Simulation summary

Formula, Method, Shortest Al–Ru bond length between adsorbate and surface [Å], Shortest adsorbate-surface Al-Al bond length [Å], Shortest H–Ru bond length between adsorbate and surface [Å], Intramolecular Al–N bond length of the adsorbed species [Å], Intramolecular C–N bond length of the adsorbed species [Å], Intramolecular Al–H bond length of the adsorbed species [Å]
AlH(N(CH3)3) on the Al/Ru-terminated RuAl(110) surface, rev-vdW-DF2, 2.36, 2.78, 1.69, 2.03, 1.49, 1.95